When a Pca2_1 HfO2 (101) slab in vacuum (8 cation layers) (P ∥ c, 2 H2O(ads) per face and 1 H⁺ transferred (+ face → − face) per 36 Å² cell) is calculated with PBEsol on r2SCAN+rVV10 geometries (remark: not checked against measurements), the surface energy per unit area (mean of both faces, relative to the crystal and free H2O at 0 K) is 0.2 J/m^2, the E − E_ref (ref.: bulk monoclinic P21/c with isolated H2O at 0 K) is 114.3 meV per cation, the ΔE_bulk of the parent phase relative to the m-phase (P21/c) is 60.0 meV per cation and the H2O adsorption energy per cell relative to the bare film (negative = favorable) is -8.081 eV.
When a nonpolar o-phase (Pbcn) ZrO2 (110) film with 3 layers of metal ions and vacuum on both sides (bare slab, Miller indices for a 5.0 × 5.6 × 5.2 Å cell) is calculated with HSE06 on r2SCAN+rVV10 geometries (remark: not checked against measurements; the Pbcn crystal isn't quite a minimum; it may have no barrier to the lower form; only metastable), the surface energy per unit area (mean of both faces) is 1.4 J/m^2, the energy difference E − E_m (m: bulk monoclinic P21/c phase) is 679.9 meV per cation and the size of the vacuum-level shift from one face to the other is 0.01 eV.